WC gives RuZrTe (space group F-43m) an average electron effective mass of 0.34 m_0.
DFT (r2SCAN) predicts that NbTaHf2C4 (space group P2/m) has an electron-phonon coupling parameter of 0.615 and an average distance an electron travels between collisions at 300 K of 5.474 nm.
TASK gives Al5GaAs6 (space group P3m1) a calculated direct band gap of 2.388 eV.
PET-OMAD-S (machine-learned potential) predicts that Ga2AlAs3 (space group Pmm2) has a directionally averaged lattice thermal conductivity κL at 300 K of 23.17 W/m·K and a mean phonon thermal conductivity κph at 300 K, excluding phonon-isotope scattering of 23.44 W/m·K.